Computed values

Calculations on the recoil ejection of SiH from the surface of Si(111) with a monolayer of H in on-top sites (one per top-layer Si) (kick 25° from the outward normal at a random open azimuth to the group SiH as a whole, which has 3 Si-Si bonds to the surface and whose Si lies 1.50 Å below the highest atom, 1.15 nm² cell at 0 K, one trajectory after a recoil of 10.03 eV) with r2SCAN molecular dynamics yield a largest slab-atom displacement at the moment the ejected SiH comes clear of 0.31 angstrom.